1,2,4-triazole adsorbed on OH-terminated amorphous Al₂O₃ (7.2 OH nm⁻²) (1.11 nm² periodic slab model) was studied in r2SCAN+rVV10 (remark: includes a surface proton's move; one patch of a glass that a learned potential made; the slab has a lower form), where its shortest nitrogen–aluminum distance, from the molecule to the surface equals 2.02 angstrom, its shortest hydrogen–oxygen distance, from the molecule to the surface equals 1.79 angstrom, its largest N-H bond stretch on adsorption equals 4 % and its net charge of the adsorbed molecule by Bader charge analysis equals -0.02 e.